First-principles data

r2SCAN+rVV10 run on Mo(CO)6 adsorbed on Si0.5Ge0.5(100)-(2×1), with one H on each dimer atom, coverage 0.82 per nm², intact (remark: one random arrangement of the alloy) finished: closest-contact distance between adsorbate Mo and surface H atoms not bonded to each other = 3.54 Å
rev-vdW-DF2 run on AlH2(CH2CHCH2) adsorbed on CoAl(110) exposing both Al and Co atoms (remark: some starts fell apart, so it may be short-lived) finished: shortest interfacial Al–Co bond, adsorbate Al to surface Co = 2.34 Å, shortest bond from adsorbate Al to surface Al = 2.76 Å, shortest interfacial H–Co bond, adsorbate H to surface Co = 1.53 Å, longest Al–C bond in the adsorbed species = 2.54 Å, longest carbon-carbon bond length in the adsorbate = 1.49 Å, length of the Al–H bond in the adsorbed state = 1.99 Å
r2SCAN-D4//ωB97X-D3(BJ) run on splitting of a free AlHBr2 molecule into neutral AlHBr and Br fragments (remark: not checked against measurements) finished: energy required to break the bond at T = 0 K = 4.26 eV
DFT-r2SCAN run on 4H-SiC (P63mc) with Ge on 2.08% of the C sites (1.0×10²¹ cm⁻³), periodic array of neutral dopants, site beside 4 Si (quasi-cubic), at the undoped r2SCAN lattice, site symmetry 3m, no spin-orbit coupling (remark: not checked against measurements; another form is close in energy, and other methods may prefer it) finished: M_rms·V_cell for dopant scattering of electrons (q = 1.18 Å⁻¹, states 0.00 eV from Ec) = 40 eV Å³
TASK on r2SCAN geometries run on Ti-doped InGaZnO4 (R3m, 4% of Ga sites, 4.9×10²⁰ cm⁻³), Ga and Zn ordered into separate layers, periodic impurities in the neutral charge state, lattice vectors from r2SCAN before doping, SOC off (remark: not checked against measurements) finished: calculated forbidden energy gap of the dopant-free host = 2.669 eV
LAK on r2SCAN geometries run on Si3Ge (P-4m2) with P on 3.12% of the Ge sites (3.8×10²⁰ cm⁻³), ordered alloy, periodic array of neutral dopants, at the undoped r2SCAN lattice, no spin-orbit coupling (remark: not checked against measurements; the sampled k-points may miss some valleys) finished: εF − εc = 0.262 eV
DFT (LDA) run on an antiparallel bilayer of SnSe2 on GaSe in AbbA CbA stacking, sites lettered from the bottom, anions in capitals, strained to a common lattice (remark: not checked against measurements) finished: total energy relative to the AbbA BaC-stacked bilayer = -9.48 meV per unit cell, interlayer distance between facing atomic planes = 2.922 Å, change in electrostatic potential from the bottom vacuum to the top vacuum = -88.1 mV, ω_shear (rigid layers) = 17.3 1/cm, rigid-layer breathing mode frequency = 26.6 1/cm
optB86b-vdW on r2SCAN geometries run on Ti in P63/mmc, Al migration by the vacancy mechanism, on Ti's site, paired with a vacancy of Ti (remark: not checked against measurements) finished: migration energy in the (001) plane = 0.82 eV, upper bound on the barrier to 3D long-range migration, Em = 0.95 eV, maximum saddle-point energy of the dopant-moving jumps, with the lowest dopant–vacancy pair as zero = 0.82 eV, vacancy–solute binding energy, positive for attraction = 0.03 eV